Crystal, Space group, Theory, Remark, Lowest q = 0 optical phonon frequency ν_opt (minus sign if imaginary) [cm-1]
CsRbCu4As2, Pmm2, MACE-MPA-0 (machine-learned potential), -, 41.68
BaLa5O8, I-4, GGA-PBEsol, -, 49.34
ZnMnGe, P4/nmm, r²SCAN, not the ground state; doubtful, 86.40
Hf2NbCo9, R-3m, PET-OMat-S (machine-learned potential), -, 87.22
Ni2AgCu6Sn3, Imm2, SevenNet-0 (machine-learned potential), -, 44.10
TiIrGe, P-6m2, DFT-LDA, -, 103.2
Li3AsO4, P-43n, SevenNet-0 (machine-learned potential), -, 110.5
Ru2VO6, P42/mnm, HSE, -, -204.8